Computed values

hybrid DFT (HSE06) predicts that a selenium-on-arsenic substitution (SeAs) in α-As₂Mg₃ (crystallographic site 24d, x/a = 0.27, y/b = 0, z/c = 0.25) has a trap level Et − Ev (+1/0) of 2.02 eV and a trap depth Ec − Et (+1/0) of 0.03 eV.